{"formula": "freestanding (-111)-oriented monoclinic HfO2 (P21/c) thin film with a thickness of 6 cation layers", "case": "with 2 H2O taken up on each face, doped with 2 N for O and 1 O vacancy per 44 Å² cell, dopants in the outermost cation layer", "xc": "one-shot HSE06 on r2SCAN+rVV10 orbitals and geometries", "remark": "the same calculation in r2SCAN+rVV10 missed its lab check", "seg. energy w.r.t. film centre (negative = favourable) [eV per N]": -1.987}